DFT results

ordered PdGe<sub>0.25</sub>Si<sub>0.75</sub> (Cmc2<sub>1</sub>)
functional: GGA-PBE
computed band gap: 0.00 eV